crystal, space group, method, estimated lowest 4f→5d absorption energy of Ce³⁺ [eV]
Li4Ca3Si2N6, C2/c, "r²SCAN+U ΔSCF, scaled to measurement", 1.58